Calculated properties

At the r2SCAN+rVV10 level, 6R-TaS₂ (R3m) shows an average volume of tantalum atoms by Bader partitioning of 12.4 Å³ and an average volume of sulfur atoms by Bader partitioning of 22.9 Å³.
At the r2SCAN level, hexagonal Ta₄V₃ (P6/mmm) (remark: metallic, and in good metals electrons carry most of the heat) shows a Wiedemann–Franz electronic thermal conductivity at 300 K of 12 W m⁻¹ K⁻¹, a bulk/shear modulus ratio of 3.39, a longitudinal wave velocity of 4.70 km s⁻¹, a transverse wave speed cT of 2.16 km s⁻¹, a vm of 2.44 km s⁻¹, a Debye temperature of 287 K and a κ_min of 0.79 W m⁻¹ K⁻¹.
At the r2SCAN level, rhombohedral BaNiIrCu (R3m) shows an interband contribution to ε2 at 3 eV of 11 and an interband contribution to ε2 at 5 eV of 4.9.
According to r2SCAN+rVV10, orthorhombic ordered Mg₀.₅Zn₀.₅Te (Pmn2₁) has a Zn–Te nearest-neighbor distance of 2.64 Å and a Mg–Te nearest-neighbor distance of 2.76 Å.
At the r2SCAN+U level, tetragonal Mg₂NiF₆ (P4₂/mnm) shows a shear modulus of elasticity of 51.0 GPa, a modulus of elasticity of 133 GPa, a Poisson's ratio σ of 0.30, a theoretical density of 3.73 g/cm^3, a hydrostatic bulk modulus of 111 GPa and a universal elastic anisotropy index of 1.5.
According to r2SCAN, RhIr8 (I4/mmm) has a real part of the dielectric function at 633 nm of -23 and an imaginary relative permittivity (2nk) at 633 nm of 37.
At the r2SCAN level, hexagonal Nb₃CoAl₃Si₂ (P-62m) shows a shear modulus of elasticity of 88.0 GPa, a modulus of elasticity of 227 GPa, a Poisson's ratio σ of 0.29, a theoretical density of 6.00 g/cm^3, a hydrostatic bulk modulus of 180 GPa and a universal elastic anisotropy index of 0.52.
At the r2SCAN level, tetragonal Pd₇InGe₂ (I4/mmm) shows an interband contribution to ε2 at 3 eV of 10 and an interband contribution to ε2 at 5 eV of 5.6.
At the r2SCAN level, orthorhombic SrMgGe (Pnma) shows a shear modulus of elasticity of 34.8 GPa, a modulus of elasticity of 82.4 GPa, a Poisson's ratio σ of 0.19, a theoretical density of 3.96 g/cm^3, a hydrostatic bulk modulus of 42.3 GPa and a universal elastic anisotropy index of 0.67.
According to r2SCAN+U, monoclinic CsCrMoF₆ (C2/c) has an average Cs Bader charge of 0.95 e, an average Cr Bader charge of 1.60 e, an average Mo Bader charge of 2.15 e and an average F Bader charge of -0.78 e.
At the r2SCAN level, rhombohedral Hf₂V₃Rh (R-3m) (remark: metallic, and in good metals electrons carry most of the heat) shows a Wiedemann–Franz electronic thermal conductivity at 300 K of 30 W m⁻¹ K⁻¹, a bulk/shear modulus ratio of 2.49, a longitudinal wave velocity of 5.18 km s⁻¹, a transverse wave speed cT of 2.65 km s⁻¹, a vm of 2.97 km s⁻¹, a Debye temperature of 349 K and a κ_min of 0.91 W m⁻¹ K⁻¹.
At the r2SCAN level, orthorhombic Ti₃MoRu (Cmcm) shows a volume of 15.6 Å3/atom.
According to r2SCAN+rVV10, monoclinic La₆P₅ (C2/m) has a volume of 29.6 Å3/atom.
According to r2SCAN, La3MgRh (C2/m) has a ratio of absorption cross-section to particle volume for a small sphere suspended in water at wavelengths of 400 to 700 nm of 19 μm²/μm³ and a ratio of absorption cross-section to particle volume for a small sphere suspended in water at wavelengths of 700 to 1350 nm of 4.6 μm²/μm³.
According to r2SCAN+rVV10, tetragonal LiRaPo₂ (P4/nmm) has an interband contribution to ε2 at 3 eV of 2.3 and an interband contribution to ε2 at 5 eV of 9.4.
According to r2SCAN, rhombohedral La₃Co₂ (R-3c) has a La–Co nearest-neighbor distance of 2.70 Å.
At the r2SCAN+U level, triclinic Co₂MnV₃(PO₄)₆ (P1) shows an electron effective mass of 16.00 m_0.
According to HSE06, Cs2KLuSb2 (Ibam) has a calculated minimum direct band gap of 1.92 eV, a calculated band gap with SOC of 1.88 eV and a calculated minimum vertical band gap in the presence of SOC of 1.88 eV.
According to r2SCAN, orthorhombic Y₂CuGe (Amm2) has an interband contribution to ε2 at 0.5 eV of 38, an interband contribution to ε2 at 0.75 eV of 22, an interband contribution to ε2 at 1 eV of 22, an interband contribution to ε2 at 1.25 eV of 26, an interband contribution to ε2 at 1.5 eV of 16 and an interband contribution to ε2 at 2 eV of 16.
At the r2SCAN level, tetragonal YAg₄Al₂ (I4/mmm) shows a volume of 18.3 Å3/atom.
According to r2SCAN with spin–orbit coupling, Co2CuGa3 (P4/mmm) has an orbital moment per Co atom (M ∥ c) of 0.027 μB and a m_orb(Co) for M ∥ a of 0.027 μB.
According to r2SCAN, tetragonal LaFeBN (P4/nmm) has an average volume of lanthanum atoms by Bader partitioning of 18.5 Å³, an average volume of iron atoms by Bader partitioning of 12.8 Å³, an average volume of boron atoms by Bader partitioning of 8.1 Å³ and an average volume of nitrogen atoms by Bader partitioning of 14.1 Å³.
At the r2SCAN level, orthorhombic Cu₂SnS₃ (Cmc2₁) shows an average Cu Bader charge of 0.54 e, an average Sn Bader charge of 1.48 e and an average S Bader charge of -0.86 e.
According to r2SCAN+rVV10, C20H16Cu2N4O21V8 (P-1) has a shear modulus of elasticity of 14.0 GPa, a modulus of elasticity of 34.8 GPa, a Poisson's ratio σ of 0.24, a theoretical density of 2.46 g/cm^3, a hydrostatic bulk modulus of 18.8 GPa and a universal elastic anisotropy index of 2.6.